Simulation summary

DFT-HSE06 run on CaBiSbO4 (Cm) (remark: doubtful: it includes the strain energy of another functional's geometry) finished: energy of mixing from CaBi2O4 and CaSb2O4 in the C2/m structure = 6.503 meV/atom